Simulation summary

Formula, System, Method, Remark, Result
amorphous InGaZnO4, "O atom (neighbours Zn at 1.89 Å (which has 4 O), In at 2.14 Å (6 O), Zn at 2.20 Å (5 O), In at 2.21 Å (6 O)), defect-free, melt-quenched sample 3, broadened by 1 eV, energy scale aligned to the experimental peak of ZnO", LAK with a full core hole on r2SCAN geometries, such values missed their lab check; a learned potential made the glass, O K-edge absorption threshold (taken at a cross-section of 0.25 Mb) 531.69 eV; centroid energy of the O K-edge absorption spectrum between 528 and 548 eV 538.33 eV; O K-edge NEXAFS peak position (1st of 4) 533.9 eV; energy of the 2nd of 4 peaks in the O K-edge XANES 536.4 eV; energy position of peak 3 of 4 in the O K-edge absorption spectrum 538.2 eV; energy position of peak 4 of 4 in the O K-edge X-ray absorption near-edge structure 540.8 eV
"freestanding (010)-oriented HfO2 thin film 4 cation layers thick, cut from the ferroelectric orthorhombic Pca2_1 phase", "polar axis along c, in-plane lattice parameters relaxed, areas refer to the as-cut cell, clean surfaces", r2SCAN+rVV10, not checked against measurements, "cation interlayer distance d_1,2, counted from the surface and averaged over the two sides of the slab 2.236 Å; cation interlayer distance d_2,3, counted from the surface and averaged over the two sides of the slab 2.694 Å"